HCOOH(ads) → HCO(ads) + OH(ads) on Cl-covered Ir(111), initial Cl coverage 7.8 atoms nm⁻², surface cell area 1.03 nm² by harmonic transition-state theory on rev-vdW-DF2 (remark: this method missed its lab check on clean surfaces' barriers; the layer rearranges into a higher form than its reference, and a lower one may exist; the search may have missed a lower arrangement of the layer) -> log10 of the rate constant of the forward reaction in s⁻¹ at 200 °C -0.5, log10 of the rate constant of the forward reaction in s⁻¹ at 300 °C 1.3, log10 of the rate constant of the forward reaction in s⁻¹ at 400 °C 2.6, log10 kb (s⁻¹ per site, unit coverages) at 300 °C 8.2, log10 γ (reaction probability per gas-phase collision with the surface, no blocking by the layer, 300 °C) -11.9
decomposition of CHCCH* to CHC* + CH* on O-covered Ni/Si-terminated NiSi(111) at 13.0 O/nm², surface cell area 1.16 nm² by harmonic transition-state theory on rev-vdW-DF2 (remark: this method missed its lab check on clean surfaces' barriers; the surface itself rearranges; the layer rearranges into a lower form than its reference; the layer has a lower arrangement that the search missed; the barrier may be too high, as the path starts above the reactants' lowest state; counts from the reactant's rearranged layer; the top may be too high, as its layer is in a higher form than the reactant's; may include a further rebuilding of the surface) -> log10 of the rate constant of the forward reaction in s⁻¹ at 200 °C -11.1, log10 of the rate constant of the forward reaction in s⁻¹ at 300 °C -6.8, log10 of the rate constant of the forward reaction in s⁻¹ at 400 °C -3.8
reaction Al(CH3CH(CH2)CH3)2(acac)* → Al(CH3CH(CH2)CH3)(acac)* + CH3CH(CH2)CH3* on Al-terminated NiAl(100), acac: acetylacetonate by harmonic transition-state theory on r²SCAN+rVV10//rev-vdW-DF2 (remark: the same calculation in rev-vdW-DF2 missed its lab check on barriers) -> log10 of the rate constant of the forward reaction in s⁻¹ at 200 °C 8.0, log10 of the rate constant of the forward reaction in s⁻¹ at 300 °C 8.8, log10 of the rate constant of the forward reaction in s⁻¹ at 400 °C 9.4, log10 kb (s⁻¹ per site, unit coverages) at 300 °C 1.8, log₁₀ of the surface reaction probability per collision from the gas phase at 300 °C 0.0
iodine transfer from cyclo[C(CH3)(SiI)CHCHCHCH]* to the Si-terminated ZrSi2(021) surface (axes c < a < b), giving cyclo[C(CH3)(Si)CHCHCHCH]* + I* by harmonic transition-state theory on optB88-vdW//rev-vdW-DF2 (remark: the same calculation in rev-vdW-DF2 missed its lab check on barriers) -> log10 of the rate constant of the forward reaction in s⁻¹ at 200 °C 12.4, log10 of the rate constant of the forward reaction in s⁻¹ at 300 °C 12.8, log10 of the rate constant of the forward reaction in s⁻¹ at 400 °C 13.1, log10 kb (s⁻¹ per site, unit coverages) at 300 °C 2.4
SiCl4* → SiCl3* + Cl* on NbSi2(10-12), Si-terminated, 6.5 CH3 nm⁻² precoverage, surface cell area 1.53 nm² by harmonic transition-state theory on rev-vdW-DF2 (remark: this method missed its lab check on clean surfaces' barriers; the surface itself rearranges; the barrier may be too high, as the path starts above the reactants' lowest state; may include a further rebuilding of the surface; the barrier may be too low, as DFT didn't follow the whole path; may be too fast, as any rise to the separated fragments isn't counted) -> log10 of the rate constant of the forward reaction in s⁻¹ at 200 °C -1.7, log10 of the rate constant of the forward reaction in s⁻¹ at 300 °C 0.9, log10 of the rate constant of the forward reaction in s⁻¹ at 400 °C 2.8
reaction (CH3)2NNH2* → N(CH3)2* + NH2* on Ru(0001) precovered with 1.9 chd per nm², 1.59 nm² cell, chd: 1,3-cyclohexadiene by harmonic transition-state theory on optB88-vdW//rev-vdW-DF2 (remark: the same calculation in rev-vdW-DF2 missed its lab check on clean surfaces' barriers; may be too fast, as any rise to the separated fragments isn't counted) -> log10 of the rate constant of the forward reaction in s⁻¹ at 200 °C 11.6, log10 of the rate constant of the forward reaction in s⁻¹ at 300 °C 11.9, log10 of the rate constant of the forward reaction in s⁻¹ at 400 °C 12.1
elementary step Rh(CH2CHCH2)(CO)2* → Rh(CO)2* + CH2CHCH2* over Rh(111) in the presence of 6.0 preadsorbed NH species per nm², surface cell area 1.01 nm² by harmonic transition-state theory on optB88-vdW//rev-vdW-DF2 (remark: the same calculation in rev-vdW-DF2 missed its lab check on clean surfaces' barriers; the layer rearranges into a higher form than its reference, and a lower one may exist; the barrier may be too high, as the path starts above the reactants' lowest state; DFT didn't follow the whole path; may be too fast, as any rise to the separated fragments isn't counted) -> log10 of the rate constant of the forward reaction in s⁻¹ at 200 °C -1.6, log10 of the rate constant of the forward reaction in s⁻¹ at 300 °C 0.8, log10 of the rate constant of the forward reaction in s⁻¹ at 400 °C 2.5
the reaction RuF5* → RuF4* + F* on Ru/Si-terminated CsCl-type RuSi(110) precovered with 7.2 CH3 per nm², 0.97 nm² cell by harmonic transition-state theory on rev-vdW-DF2 (remark: this method missed its lab check on clean surfaces' barriers; the surface itself rearranges; the layer rearranges into a higher form than its reference, and a lower one may exist; the saddle has no imaginary mode on a rigid slab; the saddle is mainly another motion than the bond's breaking; may be too fast, as any rise to the separated fragments isn't counted) -> log10 of the rate constant of the forward reaction in s⁻¹ at 200 °C 7.0, log10 of the rate constant of the forward reaction in s⁻¹ at 300 °C 8.2, log10 of the rate constant of the forward reaction in s⁻¹ at 400 °C 9.0
CH3C(O)CHC(CH2)O* → CH3CCHC(CH2)O* + O* step on the (001) face of Al/Cu-terminated η2-CuAl, indexed with b < c < a by harmonic transition-state theory on r²SCAN+rVV10//rev-vdW-DF2 (remark: the same calculation in rev-vdW-DF2 missed its lab check on barriers) -> log10 of the rate constant of the forward reaction in s⁻¹ at 200 °C -1.5, log10 of the rate constant of the forward reaction in s⁻¹ at 300 °C 0.9, log10 of the rate constant of the forward reaction in s⁻¹ at 400 °C 2.5, log10 kb (s⁻¹ per site, unit coverages) at 300 °C 0.8
splitting of surface-bound HfNF3 into surface-bound HfF3 and one nitrogen adatom on the hafnium/nitrogen-terminated (100) face of HfN by harmonic transition-state theory on optB88-vdW//rev-vdW-DF2 (remark: the same calculation in rev-vdW-DF2 missed its lab check on barriers; the saddle has no imaginary mode on a rigid slab) -> log10 of the rate constant of the forward reaction in s⁻¹ at 200 °C -19.5, log10 of the rate constant of the forward reaction in s⁻¹ at 300 °C -13.8, log10 of the rate constant of the forward reaction in s⁻¹ at 400 °C -9.7, log10 kb (s⁻¹ per site, unit coverages) at 300 °C 7.9
reaction MoHCp(CO)3* → MoHCp(CO)2* + CO* on Mo(110) precovered with 9.1 NH per nm², surface cell area 1.75 nm² by harmonic transition-state theory on optB88-vdW//rev-vdW-DF2 (remark: the same calculation in rev-vdW-DF2 missed its lab check on clean surfaces' barriers; an adsorbed state may be short-lived; it may split as it lands; the layer has a lower arrangement that the search missed; may be too fast, as any rise to the separated fragments isn't counted) -> log10 of the rate constant of the forward reaction in s⁻¹ at 200 °C 10.5, log10 of the rate constant of the forward reaction in s⁻¹ at 300 °C 11.0, log10 of the rate constant of the forward reaction in s⁻¹ at 400 °C 11.3
CH2NH(a) → CH2(a) + NH(a), RuAl(110), Al/Ru termination by harmonic transition-state theory on r²SCAN+rVV10//rev-vdW-DF2 (remark: the same calculation in rev-vdW-DF2 missed its lab check on barriers; the slab's lower magnetic state isn't used) -> log10 of the rate constant of the forward reaction in s⁻¹ at 200 °C 1.3, log10 of the rate constant of the forward reaction in s⁻¹ at 300 °C 3.5, log10 of the rate constant of the forward reaction in s⁻¹ at 400 °C 5.0, log10 kb (s⁻¹ per site, unit coverages) at 300 °C -2.1, log₁₀ of the surface reaction probability per collision from the gas phase at 300 °C 0.0
the reaction AlCl2I* → AlCl2* + I* on Al/Cu-terminated θ-CuAl2(101) by harmonic transition-state theory on rev-vdW-DF2 (remark: this method missed its lab check on barriers) -> log10 of the rate constant of the forward reaction in s⁻¹ at 200 °C 11.2, log10 of the rate constant of the forward reaction in s⁻¹ at 300 °C 11.4, log10 of the rate constant of the forward reaction in s⁻¹ at 400 °C 11.6, log10 kb (s⁻¹ per site, unit coverages) at 300 °C 10.0, log₁₀ of the surface reaction probability per collision from the gas phase at 300 °C 0.0
reaction Hf(N(CH3)2)(Cp)* → Hf(N(CH3)2)* + (Cp)* on Si-terminated HfSi(210) (axes b < c < a) by harmonic transition-state theory on optB88-vdW//rev-vdW-DF2 (remark: the same calculation in rev-vdW-DF2 missed its lab check on barriers; the saddle has no imaginary mode on a rigid slab; a much lower path may exist) -> log10 of the rate constant of the forward reaction in s⁻¹ at 200 °C -8.9, log10 of the rate constant of the forward reaction in s⁻¹ at 300 °C -5.1, log10 of the rate constant of the forward reaction in s⁻¹ at 400 °C -2.5, log10 kb (s⁻¹ per site, unit coverages) at 300 °C 7.6
SiH4* + I* -> SiH3* + HI* on Mo/Si-terminated tetragonal MoSi2 (110) by harmonic transition-state theory on r²SCAN+rVV10//rev-vdW-DF2 (remark: the same calculation in rev-vdW-DF2 missed its lab check on barriers) -> 200 °C forward rate constant per site at unit coverages, log10(k/s⁻¹) -5.8, 300 °C forward rate constant per site at unit coverages, log10(k/s⁻¹) -2.6, 400 °C forward rate constant per site at unit coverages, log10(k/s⁻¹) -0.3, log10 kb (s⁻¹ per site, unit coverages) at 300 °C 8.9
reaction TiCp2(NH)* + H* → TiCp(NH)* + CpH* on N/Ti-terminated TiN(100) by harmonic transition-state theory on r²SCAN+rVV10//rev-vdW-DF2 (remark: the same calculation in rev-vdW-DF2 missed its lab check on barriers; only an estimate, as no saddle converged) -> 200 °C forward rate constant per site at unit coverages, log10(k/s⁻¹) 3.2, 300 °C forward rate constant per site at unit coverages, log10(k/s⁻¹) 5.1, 400 °C forward rate constant per site at unit coverages, log10(k/s⁻¹) 6.4, log10 kb (s⁻¹ per site, unit coverages) at 300 °C 10.1
*Mo(NH2)(PF3)2 → *Mo(PF3)2 + *NH2 on β-Mo2N(001) (Mo/N-terminated) by harmonic transition-state theory on RPBE//rev-vdW-DF2 -> log10 of the rate constant of the forward reaction in s⁻¹ at 200 °C 5.9, log10 of the rate constant of the forward reaction in s⁻¹ at 300 °C 7.3, log10 of the rate constant of the forward reaction in s⁻¹ at 400 °C 8.3, log10 kb (s⁻¹ per site, unit coverages) at 300 °C 10.4
reaction iPr-amd* → CH3CH(CH3)NCCH3* + CH3CH(CH3)N* on Al-terminated Ni2Al3(10-11), iPr-amd: N,N'-diisopropylacetamidinate by harmonic transition-state theory on r²SCAN+rVV10//rev-vdW-DF2 (remark: the same calculation in rev-vdW-DF2 missed its lab check on barriers) -> log10 of the rate constant of the forward reaction in s⁻¹ at 200 °C 7.2, log10 of the rate constant of the forward reaction in s⁻¹ at 300 °C 8.1, log10 of the rate constant of the forward reaction in s⁻¹ at 400 °C 8.7, log10 kb (s⁻¹ per site, unit coverages) at 300 °C -0.7
SiCl4* → SiCl3* + Cl* on the Si-terminated C54 TiSi2(111) surface with 10.3 Cl/nm² preadsorbed, surface cell area 1.36 nm² by harmonic transition-state theory on RPBE//rev-vdW-DF2 (remark: the surface itself rearranges; the layer rearranges into a lower form than its reference; an adsorbed state may be short-lived; the layer has a lower arrangement that the search missed; the barrier may be too high, as the path starts above the reactants' lowest state; counts from the reactant's rearranged layer; the top may be too high, as its layer is in a higher form than the reactant's; may include a further rebuilding of the surface; the barrier may be too low, as DFT didn't follow the whole path; may be too fast, as any rise to the separated fragments isn't counted; the reactant is unbound in this method, so this means little) -> log10 of the rate constant of the forward reaction in s⁻¹ at 200 °C -15.3, log10 of the rate constant of the forward reaction in s⁻¹ at 300 °C -10.4, log10 of the rate constant of the forward reaction in s⁻¹ at 400 °C -6.9
reaction Ti(N(CH3)2)2Cl2* → Ti(N(CH3)2)2Cl* + Cl* on Al-terminated γ-TiAl(110) precovered with 7.3 CH3 per nm², surface cell area 1.37 nm² by harmonic transition-state theory on r²SCAN+rVV10//rev-vdW-DF2 (remark: the same calculation in rev-vdW-DF2 missed its lab check on clean surfaces' barriers; the surface itself rearranges; the layer rearranges into a lower form than its reference; an adsorbed state may be short-lived; the barrier may be far too high, as the path may not begin at the reactant's lowest pose; counts from the reactant's rearranged layer; the slab's lower magnetic state isn't used; may be too fast, as any rise to the separated fragments isn't counted) -> log10 of the rate constant of the forward reaction in s⁻¹ at 200 °C 6.2, log10 of the rate constant of the forward reaction in s⁻¹ at 300 °C 7.1, log10 of the rate constant of the forward reaction in s⁻¹ at 400 °C 7.8
the reaction ZrCl4* + AlH3* → AlH3Cl* + ZrCl3* on Al-terminated D023-ZrAl3(110) by harmonic transition-state theory on optB88-vdW//rev-vdW-DF2 (remark: the same calculation in rev-vdW-DF2 missed its lab check on barriers) -> 200 °C forward rate constant per site at unit coverages, log10(k/s⁻¹) -0.2, 300 °C forward rate constant per site at unit coverages, log10(k/s⁻¹) 2.1, 400 °C forward rate constant per site at unit coverages, log10(k/s⁻¹) 3.8, log10 kb (s⁻¹ per site, unit coverages) at 300 °C 9.1
reaction [CH3][N]1[SiH]2[N]([CH3])[C]12[CH3]* → cyclo[C(CH3)(NCH3)N(CH3)SiH]* on Ni(111) by harmonic transition-state theory on r²SCAN+rVV10//rev-vdW-DF2 (remark: the same calculation in rev-vdW-DF2 missed its lab check on barriers; it probably has a faster way to split; only an estimate, as no saddle converged) -> log10 of the rate constant of the forward reaction in s⁻¹ at 200 °C 2.3, log10 of the rate constant of the forward reaction in s⁻¹ at 300 °C 3.6, log10 of the rate constant of the forward reaction in s⁻¹ at 400 °C 4.5, 300 °C reverse rate constant, log10(k/s⁻¹) 12.8, log₁₀ of the surface reaction probability per collision from the gas phase at 300 °C 0.0
SiC(CH3)(NCH3)2* decomposition to Me-amd* and Si* over Co(0001), Me-amd: N,N'-dimethylacetamidinate by harmonic transition-state theory on rev-vdW-DF2 (remark: this method missed its lab check on barriers; no saddle was found on the path) -> log10 of the rate constant of the forward reaction in s⁻¹ at 200 °C 13.0, log10 of the rate constant of the forward reaction in s⁻¹ at 300 °C 13.1, log10 of the rate constant of the forward reaction in s⁻¹ at 400 °C 13.1, log10 kb (s⁻¹ per site, unit coverages) at 300 °C 4.3
SiH4* → SiH3* + H* elementary reaction on Si-terminated PtSi ((011) facet, axes b < a < c) with an Pt precoverage of 17.7 per nm², surface cell area 1.58 nm² by harmonic transition-state theory on optB88-vdW//rev-vdW-DF2 (remark: the same calculation in rev-vdW-DF2 missed its lab check on clean surfaces' barriers; an adsorbed state may be short-lived; it may split as it lands; the saddle has no imaginary mode on a rigid slab) -> log10 of the rate constant of the forward reaction in s⁻¹ at 200 °C 10.7, log10 of the rate constant of the forward reaction in s⁻¹ at 300 °C 10.9, log10 of the rate constant of the forward reaction in s⁻¹ at 400 °C 11.0